Calculated properties

AlNaSi2S6 (#9)
functional: DFT (r2SCAN)
theoretical energy band gap: 3.4 eV

YI3 (R-3)
functional: an optimally tuned hybrid with spin-orbit coupling
theoretical energy band gap: 4.6 eV